DFT results

Co$_4$SrLiSi$_4$ in P4/mmm, tetragonal by r2SCAN => net magnetic moment 0.00 μB/atom
2H-NbLiS$_2$ in P6$_3$/mmc, hexagonal by r2SCAN+D4 => net magnetic moment 0.00 μB/atom
MnSr$_2$NaH$_6$ in Fm$\bar{3}$m, cubic by r2SCAN+rVV10 => net magnetic moment 0.00 μB/atom
GaAl₂AsS₃ in Pmm2, No. 25 by r2SCAN+rVV10 => net magnetic moment 0.00 μB/atom
Pd5CdSe in P4/mmm by r2SCAN => net magnetic moment 0.00 μB/atom
Sn$_3$Se$_2$S$_4$ in C2/m, monoclinic by r2SCAN+rVV10 => net magnetic moment 0.00 μB/atom
AgCs$_3$O in R$\bar{3}$, rhombohedral by r2SCAN => net magnetic moment 0.00 μB/atom
Heusler LiPd2Ge in Fm-3m by r2SCAN => net magnetic moment 0.00 μB/atom
Ta$_4$Pb$_5$O$_{15}$ in P$\bar{3}$m1, trigonal by HSE06 => net magnetic moment 0.00 μB/atom
LiSnSb in F-43m by LDA => net magnetic moment 0.00 μB/atom
NbTaO$_4$Br$_2$ in P2$_1$/m, monoclinic by r2SCAN+rVV10 => net magnetic moment 0.00 μB/atom
MgAl2P2 in P63/mmc by r2SCAN => net magnetic moment 0.00 μB/atom
SnCaK$_2$Cl$_6$ in Fm$\bar{3}$m, cubic by r2SCAN+rVV10 => net magnetic moment 0.00 μB/atom
AgGaGeSe4 in I-4 by r2SCAN => net magnetic moment 0.00 μB/atom
RbCaLuCN$_2$F$_4$ in Pnma, orthorhombic by r2SCAN => net magnetic moment 0.00 μB/atom
AlHgAgSe$_3$ in C222$_1$, orthorhombic by r2SCAN+D4 => net magnetic moment 0.00 μB/atom